First-principles data

When an O atom (bonded to 4 In; 2.48 Å from the defect) at an O vacancy holding one H (charge -1; as H on metal; the missing O was bonded to 3 In; nearest metals In at 2.0 Å, In at 2.0 Å, In at 2.2 Å, In at 3.3 Å and In at 3.8 Å) in amorphous In-Zn oxide (In:Zn = 2:1) is calculated with HSE06 on r2SCAN geometries (remark: such values missed their lab check; a learned potential made the glass; the structure isn't a minimum in HSE06; it may ionize in a larger cell; metals trap two of the electrons, and in HSE06 such forms are almost never as stable as charge +1; includes a lasting rearrangement of the glass), the ¹⁷O C_Q is 5.07 MHz.

When an In atom (neighbours O at 2.05, 2.15, 2.17, 2.21 and 2.21 Å; nearest metal Ga at 2.96 Å; 4.2 Å from the defect) at an O vacancy (charge +1; the missing O was bonded to 2 In and 1 Ga; nearest metals In at 2.0 Å, In at 3.0 Å, Ga at 3.1 Å, Ga at 3.2 Å and Ga at 3.3 Å) in amorphous indium gallium oxide with an atomic In:Ga ratio of 1:1 is calculated with DFT-r2SCAN (remark: a learned potential made the glass; this form is never the stable one in HSE06), the l = 0 component of the spin population in the atom's PAW augmentation sphere is 0.002 electrons, the atomic p spin population (PAW sphere) is 0.001 electrons and the n$_d$↑ − n$_d$↓ in the atom's PAW sphere is 0.000 electrons.

We ran binary-encounter-Bethe (BEB) theory on Hartree-Fock orbitals with an ωB97M-V threshold on gaseous WH2F3 (name: trifluorodihydridotungsten) (remark: not checked against measurements; Hartree-Fock's electronic state may differ from DFT's) and found that its electron-impact ionisation rate coefficient for Maxwellian electrons at kT = 2 eV is 8.8e-17 m³/s, its electron-impact ionisation rate coefficient for Maxwellian electrons at kT = 3 eV is 7.4e-16 m³/s, its electron-impact ionisation rate coefficient for Maxwellian electrons at kT = 5 eV is 5.6e-15 m³/s and its electron-impact ionisation rate coefficient for Maxwellian electrons at kT = 10 eV is 3.7e-14 m³/s.

We ran r2SCAN+rVV10 on a surface O atom (bonded to Si, and to Hf of the adsorbate; 0.3 Å below the adsorbate-free surface's top heavy atom) beside the adsorbed product of the step O-Hf(C5H5)(NMe2)2* + MeOH → O-Hf(C5H5)(NMe2)(OMe)* + HNMe2 (earlier: HfCp(NMe2)3 binds at O-H and loses NMe2 as HNMe2) on α-cristobalite SiO$_2$(101) surface with 4.9 single silanol groups per nm² (θ = 0.61 nm⁻²) (remark: the product may have lower forms) and found that its bonded O–Si distance is 1.59 Å and its O(surface)-Hf(adsorbate) bond distance is 1.96 Å.